DFT results

According to DFT-HSE06, InGa3AlP3As2 (#21) has an excess enthalpy over a mechanical mixture of I-4m2 In4AlP3As2 and I-4m2 Ga4AlP3As2 of 10.61 meV atom⁻¹.